Mg2ZnO3 in P-3m1, -3.6% uniaxial strain along [0001], other dimensions held by RPBE+D4 => energy difference ΔE with respect to the unstrained lattice 12.61 meV/atom, tension-positive uniaxial stress -11.85 GPa